We ran AM05 on Bi<sub>Mg</sub> (site 1 of 3) in ordered Mg<sub>0.375</sub>Cd<sub>0.125</sub>Zn<sub>0.5</sub>S (No. 156) (substituted fraction x = 1/9) (remark: doubtful: it includes the strain energy of another functional's geometry) and found that its ΔE<sub>sub</sub> is 3.78 eV.
When Sb<sub>Nb</sub> in NbTa<sub>4</sub>CN<sub>4</sub> (No. 156) (substituted fraction x = 1/4) is calculated with optB88-vdW (remark: doubtful: it includes the strain energy of another functional's geometry), the ΔE<sub>sub</sub> is 5.75 eV.
We ran BLYP on Na substituting for Sr (10-fold site) in Sr3TiO5 (I4/mcm) (1 in 12) (remark: doubtful: it includes the strain energy of another functional's geometry) and found that its ΔE<sub>sub</sub> is 3.52 eV.
We ran r2SCAN on Au<sub>Zn</sub> (site 1 of 4) in Zn<sub>4</sub>Cd<sub>2</sub>S<sub>3</sub>Se<sub>3</sub> (No. 6) (substituted fraction x = 1/8) and found that its ΔE<sub>sub</sub> is 2.66 eV.
When As<sub>Te</sub> (site 1 of 3) in ordered Sc<sub>2</sub>S<sub>0.5</sub>Te<sub>2.5</sub> (No. 2) (substituted fraction x = 1/15) is calculated with HSE06 (remark: doubtful: it includes the strain energy of another functional's geometry), the ΔE<sub>sub</sub> is 0.92 eV.
When Si<sub>As</sub> (next to 6 Ti) in NbTiCAs (No. 187) (substituted fraction x = 1/8) is calculated with MACE-MPA-0 (machine-learned potential), the ΔE<sub>sub</sub> is 0.55 eV.
When Cd substituting for Pd in Hf2PdCu2 (P4/mbm) (1 in 6) is calculated with optB86b-vdW (remark: doubtful: it includes the strain energy of another functional's geometry), the ΔE<sub>sub</sub> is 0.93 eV.
We ran HSE06 on Si substituting for Sb in Ag3SbTe4 (Pmn21) (1 in 4) (remark: doubtful: it includes the strain energy of another functional's geometry) and found that its ΔE<sub>sub</sub> is -0.13 eV.
We ran PET-MAD-S 1.6 (machine-learned potential) on As substituting for Ti in MoSi2-type Ti2Pd (I4/mmm) (1 in 18) and found that its ΔE<sub>sub</sub> is -0.43 eV.
When Cl substituting for O (site 1 of 6) in KNaNb2O6 (Pm) (1 in 24) is calculated with HSE06 (remark: doubtful: it includes the strain energy of another functional's geometry), the ΔE<sub>sub</sub> is 2.62 eV.
When Pb<sub>Na</sub> in NaNbO<sub>3</sub> (sodium niobate) (No. 161) (substituted fraction x = 1/8) is calculated with MS-PBEl (remark: doubtful: it includes the strain energy of another functional's geometry), the ΔE<sub>sub</sub> is 3.05 eV.
When Ga<sub>Ge</sub> (site 3 of 7) in ordered Sn<sub>0.4375</sub>Ge<sub>0.4375</sub>Si<sub>0.125</sub> (No. 156) (substituted fraction x = 1/21) is calculated with SevenNet-l3i5+D3(BJ) (machine-learned potential), the ΔE<sub>sub</sub> is 0.09 eV.
When Co<sub>Fe</sub> in FeMoV<sub>2</sub> (No. 123) (substituted fraction x = 1/8) is calculated with PET-OMat-S (machine-learned potential), the ΔE<sub>sub</sub> is 0.09 eV.
We ran r2SCAN on Ga substituting for In (site 2 of 4) in In7P5As2 (I-4m2) (1 in 14) and found that its ΔE<sub>sub</sub> is -0.10 eV.
When Cu substituting for Ta in 2H-TaSe2 (P63/mmc) (1 in 8) is calculated with HSE06+D3(BJ) (remark: doubtful: it includes the strain energy of another functional's geometry), the ΔE<sub>sub</sub> is 3.19 eV.
When Sn substituting for P in Li2SrAg2P2 (R-3m) (1 in 8) is calculated with r2SCAN, the ΔE<sub>sub</sub> is 1.51 eV.